Formula	Symmetry	Case	Functional	Remark	γ_surf [J/m^2]	measured
rock-salt PbSe	Fm-3m	(001) surface, 15.5 Å film	PBE	-	0.2	-
NaAlGe	P4/nmm	(100) surface, 6.2 Å film	SevenNet-l3i5 (machine-learned potential)	-	0.5	-
Ta2AsP	No. 44	(010) slab, 8.5 Å film	PBE	-	2.6	-
NaMoO2	No. 166	(11-20) slab, 8.5 Å film	PBE	doubtful: it includes the strain energy of another functional's geometry	0.9	-
Pd4Se	P-421c	(001) surface, 5.6 Å film	PBEsol	-	1.3	-
InAlN2	P3m1	(11-20) surface, 9.9 Å film	PET-OMat-S (machine-learned potential)	-	1.3	-
wurtzite ZnS	-	(10-10) slab, 13.3 Å film	PBE	-	0.4	-
tetragonal AgInSe2	-	(110) slab, 4.4 Å film	PBE+D3(BJ)	doubtful: it includes the strain energy of another functional's geometry	0.4	-
NiCu4	C2/m	(100) surface, 7.1 Å film	EAM (force field)	-	2.3	-
NaYF4	No. 166	(11-20) slab, 3.8 Å film	WC	doubtful: it includes the strain energy of another functional's geometry	0.4	-
Ge3Si3C2	P3m1	(11-20) surface, 5.0 Å film	PBE	doubtful: it includes the strain energy of another functional's geometry	0.5	-
FeCoNi	No. 156	(11-20) slab, 5.0 Å film	PET-OMat-S (machine-learned potential)	-	2.4	-
Ga2Al2GeO8	No. 12	(001) slab, 7.6 Å film	r²SCAN+D3(BJ)	doubtful: it includes the strain energy of another functional's geometry	1.6	-
fct FePt	-	(101) slab, 13.1 Å film	PBE	doubtful: it includes the strain energy of another functional's geometry	1.9	-
InBP2	No. 160	(11-20) slab, 3.6 Å film	PBE+D3(BJ)	doubtful: it includes the strain energy of another functional's geometry	0.4	-
Li2SiO3	No. 36	(110) slab, 13.7 Å film	r²SCAN+D4	doubtful: it includes the strain energy of another functional's geometry	1.8	-
ThCr2Si2-type BaRh2As2	No. 139	(101) slab, 3.8 Å film	PET-OMAD-S (machine-learned potential)	-	1.0	-
CaO	-	(001) slab, 9.6 Å film	rigid-ion Morse (force field)	-	0.8	CaO (Fm-3m): mean surface energy 1.31 J/m² (296 K, total surface energy, heat of solution)
Sc2AlN3	No. 12	(001) slab, 17.7 Å film	PBE	-	1.9	-
SnCuO2	No. 129	(100) slab, 3.8 Å film	PBEsol	-	0.4	-
TiPdSi	F-43m	(110) surface, 8.2 Å film	WC	doubtful: it includes the strain energy of another functional's geometry	2.3	-
RuCo5	C2/m	(100) surface, 6.1 Å film	r2SCAN	doubtful: it includes the strain energy of another functional's geometry	2.5	-
VReSi4	No. 12	(100) slab, 3.9 Å film	LDA	doubtful: it includes the strain energy of another functional's geometry	2.6	-
L21 ScCu2In	-	(110) slab, 6.7 Å film	PBE	doubtful: it includes the strain energy of another functional's geometry	1.2	-